Simulation summary

[HSEsol] Ta3TiSi2 in No. 42, +1.5% (001) biaxial strain, out-of-plane dimension fixed: D(E) averaged from about 0.2 eV below to about 0.2 eV above EF = 0.446 states/eV per atom, E_strain = 11.19 meV per atom, ⟨σ∥⟩ (tension positive) = 7.442 GPa
[r2SCAN+SOC] PtAl3Mo4 in No. 35: D(E) averaged from about 0.2 eV below to about 0.2 eV above EF = 0.603 states/eV per atom
[DFT-PBEsol] Al3NiPtRh in No. 156, -4.5% biaxial strain parallel to (0001): D(E) averaged from about 0.2 eV below to about 0.2 eV above EF = 0.501 states/eV per atom, Drude plasma energy ħω_p averaged over directions = 6.066 eV, free-carrier plasma energy in the ab plane = 6.027 eV, bare c-axis plasma frequency ωp,c = 6.144 eV, mean ρ0 × λ over crystal directions = 8.969 10⁻¹⁶ Ω m², bulk resistivity × MFP, basal plane = 9.345 10⁻¹⁶ Ω m²
[DFT-PBEsol] SnCu2Sb2 in No. 166: D(E) averaged from about 0.2 eV below to about 0.2 eV above EF = 0.481 states/eV per atom
[AM05] Ga2In2N3Sb in No. 160: D(E) averaged from about 0.2 eV below to about 0.2 eV above EF = 0.142 states/eV per atom
[DFT-HSE06] V3Se in No. 223, lattice fixed to that of Nb3Se: D(E) averaged from about 0.2 eV below to about 0.2 eV above EF = 0.745 states/eV per atom
[DFT-HSE06] CrB-type ScSi: D(E) averaged from about 0.2 eV below to about 0.2 eV above EF = 0.404 states/eV per atom, average electron speed at the Fermi level = 5.657 10⁵ m/s
[LDA (VWN)] ZnAg2MgBa in No. 44: D(E) averaged from about 0.2 eV below to about 0.2 eV above EF = 0.481 states/eV per atom
[DFT-HSE06] Zn3Rh2PtZr3 in No. 189: D(E) averaged from about 0.2 eV below to about 0.2 eV above EF = 0.556 states/eV per atom
[MS2] Cu2PbSrP2 in No. 164, lattice fixed to that of SrPbCu2As2: D(E) averaged from about 0.2 eV below to about 0.2 eV above EF = 0.189 states/eV per atom
[TPSS] AlCu2Mn in No. 225, lattice fixed to that of MnNi2Al: D(E) averaged from about 0.2 eV below to about 0.2 eV above EF = 0.325 states/eV per atom, average electron speed at the Fermi level = 7.512 10⁵ m/s, spin polarization near EF = -1.06 %, maximum atom-resolved spin moment = 3.302 μ_B; vs experiment: unstrained AlCu2Mn (Heusler, Fm-3m): ordered moment = 4 μB (for Mn)
[SCAN] V6N in No. 162, lattice fixed to that of Ti6N: D(E) averaged from about 0.2 eV below to about 0.2 eV above EF = 1.550 states/eV per atom
[LDA+SOC] PdNbZr2 in No. 123: D(E) averaged from about 0.2 eV below to about 0.2 eV above EF = 0.837 states/eV per atom, average electron speed at the Fermi level = 3.826 10⁵ m/s
[DFT-HSE06] GaSc2P in No. 63: D(E) averaged from about 0.2 eV below to about 0.2 eV above EF = 0.365 states/eV per atom, Hill-averaged shear modulus GH = 55.22 GPa, Young's modulus (Voigt–Reuss–Hill average) = 137.4 GPa, Poisson's ratio (Hill) = 0.244, polycrystalline longitudinal sound velocity = 6.336 km/s, polycrystalline transverse sound velocity = 3.687 km/s
[DFT-HSE06] ZnAg2Au in No. 123, lattice fixed to that of AuCu2Zn: D(E) averaged from about 0.2 eV below to about 0.2 eV above EF = 0.221 states/eV per atom, average electron speed at the Fermi level = 13.14 10⁵ m/s
[DFT-r2SCAN] PdSn4 in Ccce, on the lattice of AuSn4: D(E) averaged from about 0.2 eV below to about 0.2 eV above EF = 0.374 states/eV per atom